DFT results

At the PBEsol+U+V (U and V by linear response) level, TiTaO4 [I41/a] (element: Ti) shows a DFT+U+V bandgap E_g (PBEsol functional) of 3.09 eV.

At the DFT (r2SCAN) level, Co13Ga3 [Amm2] shows a compression modulus of 185 GPa.